1. Ba<sub>2</sub>PtSiO<sub>6</sub> (Fddd, no. 70): r²SCAN crystal density 6.57 g cm⁻³, formation energy ΔE<sub>cp</sub> relative to the most competing phases 86 meV atom⁻¹, cohesive energy 5.55 eV per atom
2. PaNiAg<sub>4</sub> (Cmcm, no. 63): r²SCAN crystal density 11.35 g cm⁻³, formation energy ΔE<sub>cp</sub> relative to the most competing phases 56 meV atom⁻¹, cohesive energy 3.80 eV per atom, DOS(E<sub>F</sub>) 0.64 per eV per atom